Calculated properties

rev-vdW-DF2 predicts that tetragonal Al2 Ir2 La1 [I4/mmm] has a cell volume per atom of 19.1 A^3/atom.

DFT-PBEsol predicts that trigonal H6 In1 Mn1 V1 [P312] has a cell volume per atom of 9.9 A^3/atom.

GAM predicts that cubic Ba1 Cr1 Nb1 O6 Sr1 [F-43m] (NM calculation) has a cell volume per atom of 12.9 A^3/atom.

DFT-PBEsol predicts that tetragonal Co1 Pt2 Zn1 [P4mm] has a cell volume per atom of 13.4 A^3/atom.